Simulation summary

compound; symmetry; system; functional; remark; result
GeO2 on Ge(001); -; "Ge atom (bonded to 4 Ge at 2.43 to 2.46 Å; 2.8 Å from the defect's centre; 8.0 Å into the Ge from the interface) at interstitial H (charge -1; 7.8 Å into the Ge from the interface) in a stack"; HSE06 ΔSCF; "atoms' shifts narrowly missed their lab check; one small model of the interface"; Ge 2p CLS vs. the same atom with the defect absent -0.39 eV
diamond-cubic Ge; Fd-3m; B on Ge's site next to interstitial Li, at the measured lattice, charge 0, atom: Ge with 1 B at 2.19 Å, 3 Ge at 2.47 to 2.54 Å and 1 Li at 2.64 Å, 2.2 Å from the defect; HSE06 ΔSCF on r2SCAN geometries; "such values missed their lab check; one k-point can split like atoms by about 0.3 eV"; change in germanium 2p binding energy from its perfect-crystal value 0.04 eV
SiO2 on unstrained Si0.75Ge0.25(001); -; "Ge atom (bonded to 2 Si at 2.40 to 2.45 Å and 1 Ge at 2.48 Å; 0.0 Å from the defect's centre; 1.0 Å into the Si0.75Ge0.25 from the interface) at a Ge dangling bond (backed by two Si and one Ge) (charge -1; 1.0 Å into the Si0.75Ge0.25 from the interface) in a stack"; HSE06 ΔSCF; "atoms' shifts narrowly missed their lab check; one small model of the interface; the alloy is an ordered stand-in"; EB(Ge 2p) − ⟨EB⟩(Ge 2p inside defect-free Si0.75Ge0.25) -1.52 eV
Ge(001) with an overlayer of Al2O3; -; "Ge atom (bonded to 1 O at 1.86 Å, 1 F at 2.02 Å and 3 Ge at 2.49 to 2.69 Å; bonded to the added F; 0.2 Å into the Ge from the interface) at a Ge dangling bond (backed by three Ge) with added F (charge 0; 0.1 Å into the amorphous Al2O3 from the interface) in a stack"; PBEsol ΔSCF on HSE06 geometries; "atoms' shifts narrowly missed their lab check; one small model of the interface; includes a wider rearrangement of the stack; a final state kept from drawing electrons into an empty level"; "Ge 2p binding energy shift with respect to the average in the interior of defect-free germanium 0.60 eV; ΔE_init(Ge 2p) relative to the mean binding energy inside the defect-free Ge 0.32 eV; ΔBE(Ge 2p), final-state term, w.r.t. mean line inside defect-free Ge 0.28 eV"
SiO2 on unstrained Si0.25Ge0.75(001); -; "Ge atom (bonded to 2 Si at 2.45 to 2.46 Å and 1 Ge at 2.54 Å; 0.0 Å from the defect's centre; 0.7 Å into the Si0.25Ge0.75 from the interface) at a Ge dangling bond (backed by two Si and one Ge) (charge -1; 0.7 Å into the Si0.25Ge0.75 from the interface) in a stack"; HSE06 ΔSCF; "atoms' shifts narrowly missed their lab check; one small model of the interface; the alloy is an ordered stand-in"; Ge 2p CLS vs. the same atom with the defect absent -1.42 eV